Simulation summary

Within DFT-HSE06, CdO in P3m1 is found to have a calculated band gap of 1.02 eV. In the lab, CdO (Fm-3m) shows an optical gap of 2.3 eV (undoped).
Within DD-r2SCANH, Al2MgGeN4 in I-4 is found to have a calculated band gap of 5.16 eV.